First-principles data

Crystal; Symmetry; System; Method; Result
CrOCl; -; free-standing 2D crystal; PBE+U; largest atomic spin magnetic moment 2.934 Bohr magnetons
WMoSi4; Cmmm; (010) surface, 11.7 Å film; PBEsol; average DOS within approximately ±0.2 eV of the Fermi level 0.416 states/eV per atom
ordered Cs3OI0.5Cl0.5; P-6m2, No. 187; -; rev-vdW-DF2; calculated band-gap energy 1.53 eV
ZnSe (110); -; 5.9 Å film; LDA; "average nearest-neighbor distance ⟨dNN⟩ 2.363 Å; distance between the top and bottom atomic planes of the slab 4.236 Å; separation of the closest pair of atoms 2.346 Å"